cubic Y2O3 (Ia-3), Hf on Y's site next to interstitial O, charge +1, C1 symmetry, atom: the defect's O, with 1 O, 1 Hf and 2 Y as neighbours by r2SCAN -> on-site force constant (stiffest axis, with all other atoms held) 27.8 eV/Å², on-site force constant (middle axis, with all other atoms held) 13.4 eV/Å², on-site force constant (softest axis, with all other atoms held) 4.99 eV/Å²
zircon-type HfO4Si, complex of Y replacing Hf and P replacing Si, charge -2, C1 symmetry, atom: the defect's P, with 3 O and 1 Si as neighbours by r2SCAN -> on-site force constant (stiffest axis, with all other atoms held) 62.6 eV/Å², on-site force constant (middle axis, with all other atoms held) 41.9 eV/Å², on-site force constant (softest axis, with all other atoms held) 37.6 eV/Å²
InP, complex of a P antisite on the In site and O replacing P, charge +3, C3v symmetry, atom: the defect's O, with 1 P as neighbours by r2SCAN -> on-site force constant (stiffest axis, with all other atoms held) 45.3 eV/Å², on-site force constant (middle axis, with all other atoms held) 2.95 eV/Å², on-site force constant (softest axis, with all other atoms held) 2.95 eV/Å²
MgO, complex of B replacing Mg and Al replacing Mg, charge +1, Cs symmetry, atom: the defect's B, with 3 O and 3 Mg as neighbours by r2SCAN -> on-site force constant (stiffest axis, with all other atoms held) 19.1 eV/Å², on-site force constant (middle axis, with all other atoms held) 17.0 eV/Å², on-site force constant (softest axis, with all other atoms held) 16.8 eV/Å²
GaN, Be interstitial, charge +2, C3v symmetry, atom: the defect's Be, with 3 N and 6 Ga as neighbours by r2SCAN -> on-site force constant (stiffest axis, with all other atoms held) 17.5 eV/Å², on-site force constant (middle axis, with all other atoms held) 17.2 eV/Å², on-site force constant (softest axis, with all other atoms held) 8.12 eV/Å²
HfO2 (Pca21), C on O's site next to C on O's site, charge +4, at a 4-fold site of O, C1 symmetry, atom: one of the defect's two C, with 1 C, 2 O and 3 Hf as neighbours by r2SCAN -> on-site force constant (stiffest axis, with all other atoms held) 64.9 eV/Å², on-site force constant (middle axis, with all other atoms held) 40.4 eV/Å², on-site force constant (softest axis, with all other atoms held) 21.1 eV/Å²
theta-Al2O3 (C2/m, no. 12), Si replacing Al, charge +1, Cs symmetry, atom: the defect's Si, with 4 O as neighbours by r2SCAN -> on-site force constant (stiffest axis, with all other atoms held) 47.9 eV/Å², on-site force constant (middle axis, with all other atoms held) 44.5 eV/Å², on-site force constant (softest axis, with all other atoms held) 37.6 eV/Å²
hexagonal BN, complex of a vacancy on the B sublattice and a N antisite on the B site, at the measured lattice, charge +2, C2v symmetry, atom: the other of the defect's two N, with 1 N and 2 B as neighbours by r2SCAN (remark: the defect's name may not fit its relaxed structure) -> on-site force constant (stiffest axis, with all other atoms held) 55.0 eV/Å², on-site force constant (middle axis, with all other atoms held) 48.3 eV/Å², on-site force constant (softest axis, with all other atoms held) 9.06 eV/Å²